LDA+SOC run on WMoO6, two-dimensional crystal, isotropic in-plane strain of +0.8% (remark: doubtful) finished: EA = 6.94 eV
r²SCAN run on tin(II) sulfide, two-dimensional crystal, keeping the SnSe lattice (remark: doubtful: it relaxed to a cell whose proportions differ from the given one's by over 8%) finished: EA = 3.15 eV
HSE06 run on CoCrS2Br2, two-dimensional crystal finished: EA = 5.24 eV
mTASK run on ScGeBiTe4, two-dimensional crystal, isotropic in-plane strain of +1.5% (remark: doubtful) finished: EA = 4.84 eV
TASK run on GeSc2Se4, sheet (remark: doubtful) finished: EA = 4.62 eV
r²SCAN run on Sb2SeS2, two-dimensional crystal, isotropic in-plane strain of +1.5% finished: EA = 4.35 eV
HSE06 run on Bi2O2ClBr, two-dimensional crystal (remark: doubtful) finished: EA = 4.59 eV
r²SCAN+rVV10 run on CdSn5O6, sheet, -1.6% biaxial strain in its plane (remark: doubtful) finished: EA = 3.44 eV
PBEsol run on USbAsO6, sheet (remark: doubtful) finished: EA = 4.15 eV
vdW-DF run on InSbGeTe4, sheet (remark: doubtful) finished: EA = 4.27 eV
r²SCAN run on ZrSnSSe3, two-dimensional crystal, uniaxial strain ε_yy = -1%, y in-plane and ⊥ shortest lattice vector (remark: doubtful) finished: EA = 6.08 eV
rSCAN run on tin(IV) sulfide, two-dimensional crystal finished: EA = 5.21 eV
r²SCAN run on Ge2SeTe, sheet finished: EA = 3.71 eV
PBEsol run on AgAs2BiSe6, two-dimensional crystal, keeping the AgP2BiSe6 lattice (remark: doubtful) finished: EA = 4.87 eV
rev-vdW-DF2 run on Pb2SeTe, two-dimensional crystal finished: EA = 3.71 eV
HISS run on Hf3TiS8, two-dimensional crystal, isotropic in-plane strain of -3% finished: EA = 5.35 eV
HSE06 run on ScAlCl6, two-dimensional crystal, isotropic in-plane strain of +1.5% finished: EA = 3.72 eV
r²SCAN run on BiSb3SeTe5, two-dimensional crystal, uniaxial strain ε_yy = +4%, y in-plane and ⊥ shortest lattice vector (remark: doubtful) finished: EA = 4.46 eV
HSE06 run on tungsten disulphide, two-dimensional crystal, isotropic in-plane strain of +1% finished: EA = 4.21 eV
r²SCAN+rVV10 run on W2S3Te, two-dimensional crystal (remark: doubtful) finished: EA = 4.32 eV
PBEsol run on HfSn2S6, two-dimensional crystal, isotropic in-plane strain of +4.8% finished: EA = 5.84 eV
PBEsol+U run on ZnCl2, sheet, -0.75% biaxial strain in its plane finished: EA = 2.78 eV
r²SCAN+rVV10 run on Ti4Se3Te5, two-dimensional crystal, keeping the Zr4Se3Te5 lattice (remark: doubtful) finished: EA = 5.06 eV
PBEsol run on GeBiSbTe4, sheet (remark: doubtful) finished: EA = 4.77 eV